First-principles data

Mg₂Zn₃S₂Se₃ (space group Imm2, orthorhombic), biaxial ε_∥ = -1%, (010) plane
functional: HSE06
effective mass of electrons: 0.19 mₑ

Na2SiMoN4 (space group I-4), +4.5% biaxial strain in the (001) plane
functional: r2SCAN+D3(BJ)-ATM
effective mass of electrons: 1.04 mₑ

CsNa2Bi (space group Fm-3m)
functional: HSEsol
effective mass of electrons: 0.05 mₑ

ZrPt2SSe5 (space group Cm)
functional: r2SCAN+D3(BJ)
effective mass of electrons: 0.42 mₑ

C₁₀H₈Br₂F₂N₂Pd (space group P1̄, triclinic), at 0.5 GPa
functional: r2SCAN+rVV10
effective mass of electrons: 1.89 mₑ

YAgO₂ (space group R3̄m, rhombohedral)
functional: PBEsol
effective mass of electrons: 0.60 mₑ

Hg₃HfSe₂Br₆ (space group P2₁/c, monoclinic)
functional: r²SCAN
effective mass of electrons: 0.48 mₑ

CsRbCdFeH₆ (space group P3m1, trigonal), cell parameters taken from CsRbMgFeH₆
functional: optB88-vdW
effective mass of electrons: 1.70 mₑ

SnTeS4 (space group P-1)
functional: rev-vdW-DF2
effective mass of electrons: 0.56 mₑ

Hg₂Mg₆S₇Se (space group P3m1, trigonal), cell parameters taken from Hg₂Cd₆S₇Se
functional: r²SCAN
effective mass of electrons: 0.22 mₑ

Sr₂SiCN₄ (space group C2/m, monoclinic), biaxial ε_∥ = -2.4%, (001) plane
functional: r²SCAN
effective mass of electrons: 0.60 mₑ

ordered Sc₀.₆Al₀.₄N (space group I4̄m2, tetragonal)
functional: PBEsol
effective mass of electrons: 0.84 mₑ

AuAlS₂ (space group I4̄2d, tetragonal)
functional: LDA
effective mass of electrons: 0.14 mₑ

KHgPS₄ (space group I4̄, tetragonal)
functional: BEEF-vdW
effective mass of electrons: 0.74 mₑ

Sn₂LaTaO₆ (space group R3̄, rhombohedral)
functional: AM05
effective mass of electrons: 0.46 mₑ

Ag₂ZnBr₂I₂ (space group P1, triclinic)
functional: r2SCAN+SOC
effective mass of electrons: 0.27 mₑ

Rh2O3(II)-type indium sesquioxide, +1.2% shear, axes [001] and [010]
functional: r²SCAN
effective mass of electrons: 0.17 mₑ
measured: unstrained In2O3 (Ia-3): electron mass = 0.3 m_e (crystalline)

C₁₆H₄₈Ge₄Ga₂P₂ (space group P1̄, triclinic)
functional: BLYP+D3(BJ)
effective mass of electrons: 0.51 mₑ

C₈H₂Cl₄O₄ (space group C2/m, monoclinic), at 3 GPa
functional: r2SCAN+rVV10
remark: doubtful
effective mass of electrons: 2.00 mₑ

epsilon-bismuth trioxide
functional: r²SCAN
effective mass of electrons: 0.60 mₑ

CaSrPBr (space group R3m, rhombohedral)
functional: r²SCAN
effective mass of electrons: 0.47 mₑ

NaBiSn₂O₆ (space group Cmm2, orthorhombic)
functional: BLYP
effective mass of electrons: 0.29 mₑ

CuBS2 (space group P21), -0.75% uniaxial strain along [001]
functional: r²SCAN
effective mass of electrons: 0.81 mₑ

SnZnSe2 (space group P3m1)
functional: r2SCAN+D3(BJ)
remark: doubtful
effective mass of electrons: 0.44 mₑ